Simulation summary

| Formula | Symmetry | Theory | Calculated band gap [eV] |
|---|---|---|---|
| Sr$_2$PtO$_4$ | Pbam | HSE06 | 2.50 |
| Cu16CdZn7Si7PoTe32 | P-42m | HSEsol | 1.06 |